HSE06 predicts that interstitial H near the interface of SiO2 on relaxed Si0.25Ge0.75(001) (1.0 Å into the amorphous SiO2 from interface 2, bonded to 1 Ge + 1 Si at charge +1, bonded to 1 Si at charge -1) (remark: one site in one model; this method missed its lab check) has an isotropic Ge-73 hyperfine coupling of the atom with the most spin (charge state 0) of -121.0 MHz.
HSE06 gives a regular Si-Si bond with an added F atom near the SiO$_{2}$/Si$_{0.75}$Ge$_{0.25}$(001) interface, Si$_{0.75}$Ge$_{0.25}$ strained to Si (1.6 Å into the Si0.75Ge0.25 from interface 1) (remark: one site in one model; its depth differs with its charge; this method missed its lab check) an isotropic Ge-73 hyperfine coupling of the atom with the most spin (charge state 0) of -58.4 MHz.